Simulation summary

formula	case	theory	remark	Zr 3d5/2 binding energy shift relative to the substrate peak [eV]	initial-state component of the Zr 3d5/2 binding energy shift with respect to the substrate line [eV]	core-hole screening contribution to the Zr 3d5/2 BE shift relative to the substrate signal [eV]
hydroxyl-covered monoclinic ZrO2(001) with a bridging OH density of 7.5 × 10¹⁴ cm⁻²	surface Zr atom (bonded to 6 O, and to O of the adsorbate; 1.1 Å below the adsorbate-free surface's top heavy atom) beside reacted acetic acid (split into C2H3O2 (on Zr) and H (on O)), adsorbed at an areal density of 0.93/nm²	r2SCAN ΔSCF on r2SCAN+rVV10 geometries	its lab check passed, but had no case like this; other products may be lower; less sure for a transition metal in a compound	0.34	0.15	0.19